Computed values

## pristine Ru(0001), reaction Mo(NMe2)4 → Mo(NMe2)3* + NMe2* (Mo(NMe2)4 = tetrakis(dimethylamido)molybdenum), A = 1.01 nm² per cell
RPBE//r2SCAN+rVV10 results
remark: not checked against measurements
final-state energy with products adsorbed, relative to reactants at infinite separation: -0.85 eV

## the reaction AlF2* → AlF* + F* on Mo(110)
rev-vdW-DF2 results
remark: this method puts whole depositions too far uphill
ΔEr (each adsorbed species calculated separately): 0.16 eV